Computed values

Crystal	Functional	Remark	Thermochemical onset at 0 K [eV]
gas-phase dissociative ionization e⁻ + AlMe(CF3) → AlMe⁺ + CF3 + 2 e⁻	PBE0-D3(BJ)//ωB97X-D3(BJ)	not checked against measurements	9.51